DFT results

With PBEsol, we obtain for CoPtCu (space group P3m1) a magnetization M of 0.6 μB/atom.